First-principles data

Crystal & Case & Theory & Remark & Result \\
\hline
surface step Al(acac)(CH$_{3}$)$_{2}$* → Al(acac)(CH$_{3}$)* + CH$_{3}$* over Pt(111) & acac: acetylacetonate & r2SCAN+rVV10//rev-vdW-DF2 & this method puts whole depositions too far uphill; a bond is so stretched that an adsorbate may be little more than its pieces & reaction energy (each species adsorbed separately) -1.14 eV \\
β-Si$_{3}$N$_{4}$(0001) slab with 6.0 NH$_{2}$ and 6.0 NH surface sites per nm² & reaction N-SiH2(NEt2)* + NH2 → N-SiH2(NEtCHMe)* + NH3 (hydrogen abstraction by a radical; following N-H* + SiH2(NEt2)2 → N-SiH2(NEt2)* + HNEt2; the grafted Si is bonded to one NH of the surface), in-plane supercell area of 1.50 nm² & RPBE//r2SCAN+rVV10 & not checked against measurements & reaction energy (from the separated reactants to the separated products) -0.90 eV; reaction energy (from the separated reactants to the adsorbed products, before desorption) -0.92 eV; desorption energy of the gaseous product 0.03 eV \\
the reaction HCHO* → CH2* + O* on Ru(0001) precovered with 2.9 CH2CHCH2 per nm² & 1.02 nm² cell & rev-vdW-DF2 & not checked against measurements & reaction energy (each species adsorbed separately) -1.01 eV \\
reaction Ni(PF3)* → Ni* + PF3* on Ni-terminated δ-Ni2Si(100) (axes b < a < c) precovered with 1.9 PF3 per nm² & in-plane cell area 1.05 nm² & optB88-vdW//rev-vdW-DF2 & this method puts whole depositions too far uphill & reaction energy (each species adsorbed separately) 0.02 eV \\
surface step Al(CH$_{3}$)$_{2}$* + ZrBr$_{4}$* → Al(CH$_{3}$)$_{2}$Br* + ZrBr$_{3}$* at the Al-terminated (110) facet of D0_23-type ZrAl$_{3}$ & - & RPBE//rev-vdW-DF2 & this method puts whole depositions too far uphill & reaction energy (each species adsorbed separately) 0.30 eV \\
reaction TiCpCl3* + SiI3* → TiCpCl2* + SiClI3* on Si/Ti-terminated Ti5Si3(0001) & - & RPBE//rev-vdW-DF2 & this method puts whole depositions too far uphill; the program warned about an electronic state; an adsorbate's ring lies on the surface, and has nearly left its metal; an adsorbed state has a lower form, perhaps behind a barrier; a pose with a barely broken bond is lower & reaction energy (each species adsorbed separately) 1.22 eV \\
dissociation step *CHCHCHC → *CHCHCH + *C on the (100) facet of Rh & - & r2SCAN+rVV10//rev-vdW-DF2 & not checked against measurements & reaction energy (each species adsorbed separately) -0.71 eV \\
elementary step MoF$_{6}$(ads) + SiCl$_{3}$(ads) → MoF$_{5}$(ads) + SiCl$_{3}$F(ads) on Mo/Si-terminated tetragonal MoSi$_{2}$(110) & - & RPBE//rev-vdW-DF2 & this method puts whole depositions too far uphill & reaction energy (each species adsorbed separately) -1.56 eV \\